DFT results

crystal & case & functional & remark & optical effective mass (undoped host with as many holes in rigid bands) [m_e] & unscreened plasma energy (undoped host with as many holes in rigid bands) [eV] \\
\hline
magnesium-doped InAlP$_{2}$ (P-4m2) containing 3.4×10²⁰ cm⁻³ of substitutional Mg_Al (3.12% of that sublattice) & periodically doped ordered alloy, neutral impurities, r2SCAN cell parameters from before doping, excluding SOC & LAK on r2SCAN geometries & the same calculation in HSE06 missed its lab check & 0.636 & 0.859 \\